Calculated properties

HSE06 on r2SCAN geometries predicts that an In atom (neighbours O at 2.08, 2.08, 2.23, 2.40 and 2.47 Å; nearest metal Zn at 2.98 Å; 3.77 Å from the defect) at an O vacancy holding one H (charge 0; as H on metal; the missing O was bonded to 2 Ga and 1 Zn; nearest metals Ga at 1.7 Å, Ga at 1.8 Å, Zn at 3.1 Å, Zn at 3.4 Å and In at 3.8 Å) in InGaZnO4 in a low-density amorphous state at 5.24 g/cm³ (remark: not checked against measurements; a learned potential made the glass; this method's Ga and In couplings were 30 to 70% too small in two measured radicals; the isotropic part lacks core polarization; this form is never the stable one in HSE06) has an isotropic ¹¹⁵In hyperfine coupling of 963 MHz, a principal ¹¹⁵In hyperfine value (smallest in size) of 918 MHz, a principal ¹¹⁵In hyperfine value (middle in size) of 924 MHz and a principal ¹¹⁵In hyperfine value (largest in size) of 1046 MHz.

HSE06-D3(BJ)//r2SCAN+rVV10 gives the etch step (*O)3SiF + CF2(g) → (*O)2SiF-CF2-*O (CF2 inserting into the Si-O back bond) on hydroxylated α-cristobalite SiO2(101) (4.9 OH/nm², single silanols) (1.63 nm² cell) (remark: r2SCAN+rVV10 missed its lab check on barriers) an activation barrier (from the adsorbed state) of 0.82 eV, a transition-state energy (relative to the separated reactants) of 0.42 eV and a reverse barrier of 1.21 eV.